| formula | symmetry | experimental value | method | result |
|---|---|---|---|---|
| Ni6PdAl | P4/mmm, no. 123 | - | r2SCAN + SOC | magnetic anisotropy constant -0.035 MJ/m³; magnetic anisotropy energy -0.0033 meV per magnetic atom |
| Sr2FeO3Cl | P4/nmm, no. 129 | - | r2SCAN + SOC | magnetic anisotropy constant -0.17 MJ/m³; magnetic anisotropy energy -0.12 meV per magnetic atom |
| FeNi3 | Pmmm | FeNi3 (Pm-3m): magnetic anisotropy constant -0.0025 MJ/m³ (K1, slowly cooled, atomically ordered) | r2SCAN + SOC | magnetic anisotropy constant 0.44 MJ/m³; magnetic anisotropy energy 0.030 meV per magnetic atom; magnetic anisotropy field 0.83 T; magnetic hardness parameter 0.55; bound on the energy product 364 kJ/m³ |
| FeCo8 | I4/mmm, no. 139 | - | r2SCAN + SOC | magnetic anisotropy constant 0.051 MJ/m³; magnetic anisotropy energy 0.0035 meV per magnetic atom |
| RuRh2Pt9 | P4/mmm, no. 123 | - | r2SCAN + SOC | magnetic anisotropy constant 0.87 MJ/m³; magnetic anisotropy energy 0.98 meV per magnetic atom |
| MnZrV2O6 | P1 | - | r2SCAN + SOC | magnetic anisotropy constant 0.016 MJ/m³; magnetic anisotropy energy 0.0038 meV per magnetic atom |
| quaternary Heusler VFeCoAl | - | - | r2SCAN + SOC | magnetic anisotropy constant -0.54 MJ/m³; magnetic anisotropy energy -0.080 meV per magnetic atom |
| Cs2RbVF6 | R-3m, no. 166 | - | r2SCAN + SOC | magnetic anisotropy constant -0.12 MJ/m³; magnetic anisotropy energy -0.14 meV per magnetic atom |
| MnSnGeO5 | C2/c, no. 15 | - | r2SCAN + SOC | magnetic anisotropy constant 0.031 MJ/m³; magnetic anisotropy energy 0.019 meV per magnetic atom |
| FeCoIr6 | P4/mmm, no. 123 | - | r2SCAN + SOC | magnetic anisotropy constant 1.90 MJ/m³; magnetic anisotropy energy 0.65 meV per magnetic atom |
| VWFe4 | P-3m1, no. 164 | - | r2SCAN + SOC | magnetic anisotropy constant 1.21 MJ/m³; magnetic anisotropy energy 0.12 meV per magnetic atom; magnetic anisotropy field 2.7 T; magnetic hardness parameter 1.11; bound on the energy product 245 kJ/m³ |
| Mo2Fe3Ni | P63/mmc, no. 194 | - | r2SCAN + SOC | magnetic anisotropy constant 1.33 MJ/m³; magnetic anisotropy energy 0.21 meV per magnetic atom |
| Co3Ga2Al | P4/mmm, no. 123 | - | r2SCAN + SOC | magnetic anisotropy constant -0.072 MJ/m³; magnetic anisotropy energy -0.010 meV per magnetic atom |
| Ta2Fe3Al | P63/mmc, no. 194 | - | r2SCAN + SOC | magnetic anisotropy constant 5.84 MJ/m³; magnetic anisotropy energy 1.0 meV per magnetic atom |
| Zr6CoNi | I4/mmm | - | r2SCAN + SOC | magnetic anisotropy constant -0.099 MJ/m³; magnetic anisotropy energy -0.097 meV per magnetic atom |
| Sc2MnPd9 | P4/mmm, no. 123 | - | r2SCAN + SOC | magnetic anisotropy constant 0.010 MJ/m³; magnetic anisotropy energy 0.012 meV per magnetic atom |
| HfMn4B2 | Cmmm, no. 65 | - | r2SCAN + SOC | magnetic anisotropy constant 0.93 MJ/m³; magnetic anisotropy energy 0.12 meV per magnetic atom |
| CrFe14Co | Cmmm, no. 65 | - | r2SCAN + SOC | magnetic anisotropy constant 0.16 MJ/m³; magnetic anisotropy energy 0.011 meV per magnetic atom; magnetic anisotropy field 0.18 T; magnetic hardness parameter 0.20; bound on the energy product 287 kJ/m³ |
| CeCrZrO6 | P42nm | - | r2SCAN + SOC | magnetic anisotropy constant 0.041 MJ/m³; magnetic anisotropy energy 0.029 meV per magnetic atom |
| SrCrN3 | Cmcm | - | r2SCAN + SOC | magnetic anisotropy constant 0.014 MJ/m³; magnetic anisotropy energy 0.0059 meV per magnetic atom |
| Zr6FeGe2 | P-62m, no. 189 | - | r2SCAN + SOC | magnetic anisotropy constant -0.059 MJ/m³; magnetic anisotropy energy -0.067 meV per magnetic atom |
| MoNi4Pt3 | Immm, no. 71 | - | r2SCAN + SOC | magnetic anisotropy constant 0.90 MJ/m³; magnetic anisotropy energy 0.15 meV per magnetic atom; magnetic anisotropy field 6.4 T; magnetic hardness parameter 2.99; bound on the energy product 25 kJ/m³ |
| ScMn4Si2 | Cmmm, no. 65 | - | r2SCAN + SOC | magnetic anisotropy constant 0.35 MJ/m³; magnetic anisotropy energy 0.056 meV per magnetic atom |
| Mn2CoIr9 | P4/mmm, no. 123 | - | r2SCAN + SOC | magnetic anisotropy constant -6.21 MJ/m³; magnetic anisotropy energy -2.1 meV per magnetic atom |
| Ni2RuIr2 | Immm, no. 71 | - | r2SCAN + SOC | magnetic anisotropy constant 2.53 MJ/m³; magnetic anisotropy field 29 T |
| Fe5Zn3 | Cmmm | - | r2SCAN + SOC | magnetic anisotropy constant 0.66 MJ/m³; magnetic anisotropy energy 0.082 meV per magnetic atom; magnetic anisotropy field 1.1 T; magnetic hardness parameter 0.60; bound on the energy product 457 kJ/m³ |
| MnRhAs2 | Pmn21, no. 31 | - | r2SCAN + SOC | magnetic anisotropy constant 0.29 MJ/m³; magnetic anisotropy energy 0.12 meV per magnetic atom; magnetic anisotropy field 1.2 T; magnetic hardness parameter 0.98; bound on the energy product 76 kJ/m³ |
| Ti2Co2Pd | P4/mbm, no. 127 | - | r2SCAN + SOC | magnetic anisotropy constant 0.22 MJ/m³; magnetic anisotropy energy 0.046 meV per magnetic atom |
| Fe5Zn2Ga | I4/mmm | - | r2SCAN + SOC | magnetic anisotropy constant -0.90 MJ/m³; magnetic anisotropy energy -0.11 meV per magnetic atom |
| Ti6Co5 | Cmmm, no. 65 | - | r2SCAN + SOC | magnetic anisotropy constant 0.014 MJ/m³; magnetic anisotropy energy 0.0027 meV per magnetic atom |
| FePt9Zn2 | P4/mmm, no. 123 | - | r2SCAN + SOC | magnetic anisotropy constant 0.87 MJ/m³; magnetic anisotropy energy 0.96 meV per magnetic atom |
| Ni3Pd2Cu | C2/m | - | r2SCAN + SOC | magnetic anisotropy constant 0.058 MJ/m³; magnetic anisotropy energy 0.0090 meV per magnetic atom |